Computed values

HfTe (I4₁md, no. 109) (shear strain of +2.25% between the [110] and [001] directions) was studied in r2SCAN meta-GGA, where its lowest optical phonon at the zone centre (negative if imaginary) equals 92.83 cm⁻¹.
Within HISS, Zr4C2TeSe (P-6m2) is found to have a density of states within about 0.2 eV of the Fermi level of 0.175 states/eV per atom.
Within HISS, Mo₃Cr (Immm, no. 71) is found to have a density of states within about 0.2 eV of the Fermi level of 0.393 states/eV per atom and a mean Fermi velocity of 8.265 10⁵ m/s.
Ga₄Se₂Te₃S (P1, no. 1) was studied in DFT (PBEsol), where its energy of formation equals -0.41 eV/atom.
NaCdP (P6̄m2, no. 187) was studied in DFT (PBEsol), where its volume equals 23.9 Å³/atom.
Cs₂NaInI₄ (P2/m, no. 10) was studied in PET-OMat-S+D3(BJ) (machine-learned potential) (remark: without LO-TO splitting), where its top optical phonon equals 110 cm-1.
Lu2ZnC (P63/mmc) (on the lattice of Sc2ZnC) was studied in r2SCAN+SOC, where its density of states within about 0.2 eV of the Fermi level equals 0.776 states/eV per atom.
Within DFT-LDA, IrAgTe₄ (P2/m, no. 10) (under an applied pressure of 1 GPa) is found to have a calculated band gap of 0.00 eV.
Within HSE06 hybrid DFT, CrB-type NbB ((010) plane strained biaxially by +1.5%) (remark: without LO-TO splitting) is found to have a top optical phonon of 559 cm-1.
MnAlGe (Pnma, no. 62) was studied in HSE06 hybrid DFT, where its energy of formation equals 0.33 eV/atom.
Within DFT (PBEsol), YHfIr₂Al (I4̄m2, no. 119) is found to have a calculated band gap of 0.00 eV.
VCrB (Ima2, no. 46) was studied in HSE06 hybrid DFT, where its energy of formation equals -0.21 eV/atom.
TaZr2W3C3 (P3m1) was studied in rSCAN, where its volume equals 13.9 Å³/atom.
LiZrNO (P6̄m2, no. 187) was studied in MACE-MPA-0 (machine-learned potential), where its energy of formation equals -2.10 eV/atom.
1T-VS2 (P-3m1) (+2.25% shear strain between [11-20] and [0001]) was studied in optB86b-vdW, where its density of states within about 0.2 eV of the Fermi level equals 0.621 states/eV per atom, its mean Fermi velocity equals 2.897 10⁵ m/s, its spin polarisation near the Fermi level equals 6.35 % and its largest spin moment on one atom equals 0.555 μB.
Within DFT (PBEsol), CsKMnF2Cl4 (I-4m2) is found to have a volume of 25.0 Å³/atom.